Calculated properties

crystal, space group, system, method, remark, result
CsRb3Pd2Se4, Cm, -, r²SCAN, -, GH 13.13 GPa; Young's modulus (Voigt–Reuss–Hill average) 34.30 GPa; ΔH_mix relative to Rb2PdSe2 (Immm) and Cs2PdSe2 (Immm) 4.889 meV atom⁻¹; VRH Poisson's ratio 0.306; polycrystalline longitudinal elastic wave velocity vl 3.062 km s⁻¹; transverse sound velocity vt of the polycrystalline aggregate 1.620 km s⁻¹
Ti2Ni2Cu2InAl, P-4m2, "Ta replacing Ti (14-fold site), 1 in 8", r²SCAN, -, substitution energy 0.75 eV
SrHOBr, P63mc, "(11-20) surface, 6.2 Å film", HISS, -, conduction band minimum below the vacuum level 1.47 eV
WMoGeSi3, Cmcm, -, r2SCAN+D3(BJ)+SOC, -, atomic volume 13.6 Å3/atom
RbSn2Cl5, I4/mcm, -, HSE, -, computed largest gap near EF 3.853 eV; computed gap between the highest occupied and lowest unoccupied levels 3.853 eV
In4Al3P7, R3m, "neutral P vacancy (site 5 of 7), 42-atom cell", SOGGA, "doubtful: the moment doesn't fit the electron count, so bands are partly filled on this k-mesh", net spin magnetisation per cell 0.625 μ_B; maximum local spin moment 0.050 μ_B
NiAuSn4, P21/c, "(001) facet, 13.2 Å film", GAM, doubtful, density of electronic states g(E) within roughly 0.2 eV on either side of the Fermi level 0.568 states/eV per atom
FeCo11Ni3Cu3, P3, far pair, r²SCAN, -, d_min(Fe–Fe) 4.761 Å
BaNi2Ge, P63/mmc, "Sn substituting for Ge, 1 in 8", PET-OMAD-S (machine-learned potential), -, substitution energy 0.42 eV
La2CuZnSi2, P-6m2, "neutral Si-on-Cu antisite, 24-atom cell, from the pure elements", GGA-PBEsol, -, ΔEf -1.15 eV
CaMgYZn, P4mm, "(110) facet, 10.1 Å film", r²SCAN, -, surface energy 0.83 J m-2
SrGaSiH, P3m1, "(11-20) facet, 4.2 Å film", GGA-PBEsol, -, VBM depth below vacuum 3.88 eV
TaNbVN3, P3m1, "C replacing N (next to 3 Nb and 3 Ta), 16.7% C", r²SCAN, -, density of electronic states g(E) within roughly 0.4 eV on either side of the Fermi level 0.313 states/eV per atom
Zr2TiN, P63/mmc, -, PET-OMat-S (machine-learned potential), -, GH 61.61 GPa; Young's modulus (Voigt–Reuss–Hill average) 157.8 GPa; elastic modulus C11 231.2 GPa; elastic modulus C12 90.22 GPa; elastic modulus C13 55.48 GPa; elastic modulus C33 218.9 GPa
Cu2InAlTe4, I-4, "(100) facet, 12.2 Å film", HISS+SOC, -, computed bandgap 1.87 eV
SrMgPd2, R-3m, "(11-20) facet, 6.8 Å film", HSE03, -, density of electronic states g(E) within roughly 0.2 eV on either side of the Fermi level 0.418 states/eV per atom
WMoRh2, I4/mmm, -, r²SCAN, -, lattice parameter a 3.865 Å; c 7.795 Å
Ba2CdAsP, Ima2, -, HSE, -, atomic volume 31.7 Å3/atom
CsNa5Bi2, P3m1, "(11-20) facet, 5.4 Å film", LDA, -, VBM depth below vacuum 2.14 eV
NbP2, C2/m, "(010) surface, 8.1 Å film", HSE, doubtful: it includes the strain energy of another functional's geometry, surface energy 2.04 J m-2
NpIrSn, P-62m, "Sb replacing Sn, 1 in 9", GGA-PBEsol, -, "lattice parameter a 7.307 Å; c 3.972 Å; ⟨dNN⟩ (dopant site, 4-fold coordination) 2.741 Å; volume change per atom 0.111 %"
SrPb3Ti4O12, Amm2, "In replacing Pb (site 1 of 3), 1 in 6", r2SCAN+rVV10, doubtful: it relaxed to a cell whose proportions differ from the given one's by over 8%, net spin magnetisation per cell 1 μ_B; maximum local spin moment 0.259 μ_B
Co2PtNi3Al6, -, "(100)-cut slab, about 12 Å thick ({102} on the underlying tetragonal axes), with Cu for the outermost Co", HSE, -, computed bandgap 0.00 eV
Cs2UI6, Fm-3m, -, HSE, -, total magnetic moment per atom 0.22 μ_B/atom
Ag7Cu, P4/mmm, -, r²SCAN, -, lattice parameter a 2.894 Å; c 15.81 Å
BaFe2Al9, P6/mmm, "neutral C interstitial defect, 24-atom cell", GGA-PBEsol, -, density of electronic states g(E) within roughly 0.4 eV on either side of the Fermi level 0.383 states/eV per atom
MnCuGa, P63/mmc, "Fe substituting for Cu, 1 in 12", GGA-PBEsol, -, "lattice parameter a 4.082 Å; c 5.236 Å; ⟨dNN⟩ (dopant site, 11-fold coordination) 2.554 Å; volume change per atom -0.582 %"
Rb3K2CuP2, R-3m, -, PET-OMat-S (machine-learned potential), -, bulk modulus 17 GPa
V4FeGe3, I4/mcm, -, GGA-PBEsol, -, density of electronic states g(E) within roughly 0.4 eV on either side of the Fermi level 0.869 states/eV per atom; spin polarization near EF -1.62 %; GH 105.5 GPa; Young's modulus (Voigt–Reuss–Hill average) 267.5 GPa; elastic modulus C11 355.8 GPa; elastic modulus C12 128.7 GPa
Sr3Al2P4, C2/c, "Ti replacing Al, 12.5% Ti", HSE, -, computed gap between the highest occupied and lowest unoccupied levels 1.311 eV; net spin magnetisation per cell 1 μ_B; maximum local spin moment 0.759 μ_B
AcCuTeO6, P312, "(11-20) surface, 10.4 Å film", HSE, -, VBM depth below vacuum 7.39 eV
In3GaN2As2, Cm, "(010) facet, 3.8 Å film", GGA-PBEsol, -, surface energy 0.48 J m-2